Relaxed structures from a DFT study of interstitial Co in Ge4Se3S (P-1)

They can include metastable forms and reference structures, such as a clean host or a free molecule. Learned potentials proposed many of the starting structures, and made any amorphous part.

A periodic cell (CoGe32S8Se24, charge +2, net moment 3 μB), relaxed in DD-RSH-CAM:
65
Lattice="-11.7588 0.0165 -0.0215 3.5389 -2.9523 -10.8487 -3.7098 -11.5476 0.0072" pbc="T T T"
Ge -3.714 -10.329 -10.037
Ge -5.911 -13.386 -9.567
Ge -1.1 -7.635 -9.585
Ge -11.704 -13.466 -9.505
Ge -9.261 -10.572 -9.471
Ge -6.967 -7.648 -9.526
Ge 1.382 -4.844 -9.462
Ge -4.504 -4.789 -9.447
Se -2.464 -13.854 -9.29
Se -6.081 -10.85 -9.293
Se -0.035 -10.933 -9.298
Se -9.457 -8.041 -9.25
Se -3.625 -7.927 -9.28
Se -8.388 -13.796 -9.216
Se -7.031 -5.117 -9.235
Se -1.147 -5.12 -9.237
S -2.937 -10.961 -7.227
S -8.871 -10.909 -7.08
Se -0.66 -7.985 -7.063
S -9.942 -5.137 -7.106
S -4.061 -5.146 -7.07
Se -1.732 -2.19 -7.062
Se -6.551 -7.963 -7.007
Se -7.619 -2.2 -7.002
Ge -2.932 -13.393 -6.886
Ge -0.541 -10.501 -6.914
Ge -6.477 -10.513 -6.762
Ge -9.895 -7.539 -6.763
Ge -7.563 -4.753 -6.751
Ge -8.809 -13.313 -6.729
Ge -4.019 -7.563 -6.74
Ge -1.692 -4.74 -6.747
Co -2.334 -11.383 -4.987
Ge -10.231 -9.757 -4.167
Ge -7.866 -7.002 -4.213
Ge -1.999 -6.886 -4.211
Ge -5.418 -3.977 -4.15
Ge -3.137 -1.217 -4.217
Ge -11.286 -3.936 -4.147
Ge -4.613 -9.582 -3.953
Ge -8.743 -1.329 -3.895
Se -10.077 -12.32 -3.771
S -7.851 -9.383 -3.791
Se -11.244 -6.481 -3.84
Se -5.37 -6.539 -3.846
S -3.034 -3.595 -3.813
Se -4.361 -12.174 -3.692
S -2.145 -9.331 -3.701
S -8.858 -3.627 -3.718
Se -10.781 -9.366 -1.674
Se -2.466 -6.467 -1.688
Se -11.812 -3.596 -1.657
Se -3.491 -0.707 -1.67
Se -8.366 -6.478 -1.615
Se -5.892 -3.632 -1.621
Se -4.951 -9.32 -1.5
Se -9.344 -0.728 -1.53
Ge -7.46 -9.739 -1.398
Ge -2.583 -3.933 -1.415
Ge -13.261 -9.731 -1.338
Ge -10.903 -6.844 -1.305
Ge -4.963 -6.779 -1.33
Ge -8.406 -3.938 -1.288
Ge -5.943 -1.121 -1.215
Ge -0.098 -1.123 -1.182

A periodic cell (CoGe32S8Se24, charge +2, atomic moments summing to 1 μB), relaxed in r2SCAN+rVV10:
65
Lattice="-11.7588 0.0165 -0.0215 3.5389 -2.9523 -10.8487 -3.7098 -11.5476 0.0072" pbc="T T T"
Ge -3.76 -10.295 -10.172
Ge -1.088 -7.659 -9.554
Ge -11.713 -13.447 -9.487
Ge -5.857 -13.393 -9.536
Ge -6.945 -7.671 -9.502
Ge -9.324 -10.586 -9.403
Ge -4.45 -4.811 -9.404
Ge 1.404 -4.808 -9.398
Se -6.093 -10.872 -9.3
Se -3.61 -7.925 -9.286
Se -8.321 -13.813 -9.183
Se -2.447 -13.803 -9.168
Se -9.451 -8.043 -9.235
Se -6.982 -5.149 -9.206
Se -1.109 -5.143 -9.186
Se -0.121 -10.94 -9.145
S -8.882 -10.928 -7.053
S -3.204 -10.792 -7.11
S -9.906 -5.17 -7.068
Se -6.522 -7.999 -6.988
Se -0.663 -8.03 -6.99
S -4.025 -5.156 -7.033
Se -7.55 -2.26 -7.023
Se -1.698 -2.195 -6.988
Ge -2.964 -13.204 -6.797
Ge -6.455 -10.54 -6.757
Ge -0.836 -10.499 -6.828
Ge -8.78 -13.338 -6.716
Ge -9.857 -7.585 -6.749
Ge -3.989 -7.604 -6.737
Ge -7.51 -4.78 -6.734
Ge -1.651 -4.763 -6.693
Co -2.206 -11.528 -5.174
Ge -7.861 -7.007 -4.254
Ge -3.027 -1.239 -4.278
Ge -1.985 -6.987 -4.231
Ge -5.402 -3.987 -4.168
Ge -10.284 -9.713 -4.135
Ge -4.472 -9.693 -4.074
Ge 0.443 -3.902 -4.108
Se -5.375 -6.539 -3.863
Se -11.243 -6.439 -3.855
Se -10.169 -12.273 -3.807
Se -4.199 -12.205 -3.77
S -2.071 -9.483 -3.802
S -7.889 -9.381 -3.826
S -3 -3.629 -3.831
S -8.901 -3.489 -3.755
Ge -8.883 -1.151 -3.834
Se -10.816 -9.33 -1.653
Se -2.472 -6.521 -1.696
Se -8.405 -6.414 -1.653
Se -3.472 -0.723 -1.724
Se -4.931 -9.365 -1.582
Se -11.826 -3.587 -1.643
Se -5.905 -3.598 -1.647
Ge -7.43 -9.758 -1.454
Se -9.385 -0.677 -1.462
Ge -13.311 -9.677 -1.405
Ge -4.966 -6.84 -1.372
Ge -2.589 -3.974 -1.439
Ge -10.943 -6.801 -1.329
Ge -8.426 -3.857 -1.348
Ge -5.942 -1.09 -1.292
Ge -0.132 -1.093 -1.23
